DFT results

4H-SiC(000-1) surface with every top-layer C capped by one H, after 6.1 H per nm² are exchanged for F, 0.98 nm² slab cell by r2SCAN+rVV10 (remark: a rebuilt layer, which a real surface needn't reach; on the hexagonally stacked one of this polytype's two terraces) → broken backbonds per supercell 6